1. Li2CrMoO4 [Imma]: r²SCAN+U ρ 4.93 g/cc, ΔE vs. competing phases 17 meV atom⁻¹
2. NiCo2FeSe8 [P-1]: r²SCAN+rVV10 ρ 7.10 g/cc, ΔE vs. competing phases 16 meV atom⁻¹, cohesive energy 3.79 eV per atom, DOS at the Fermi level 0.25 per eV per atom
3. W2NCl8 [P-1]: r²SCAN+rVV10 ρ 4.15 g/cc, ΔE vs. competing phases -23 meV atom⁻¹, cohesive energy 4.00 eV per atom
4. calcium silicon nitride [Pna21]: r²SCAN ρ 3.22 g/cc, cohesive energy 5.51 eV per atom
5. Mn2VO5 [C2/c]: r²SCAN+U ρ 4.79 g/cc, DOS at the Fermi level 0.128 per eV per atom
6. MgMn2F6 [P42/mnm]: r²SCAN+U ρ 3.70 g/cc
7. CdNiPt2O6 [Cmmm]: r²SCAN ρ 9.77 g/cc, ΔE vs. competing phases 0 meV atom⁻¹, cohesive energy 4.33 eV per atom
8. NaNbSe2 [P63/mmc]: r²SCAN+rVV10 ρ 5.64 g/cc, cohesive energy 4.53 eV per atom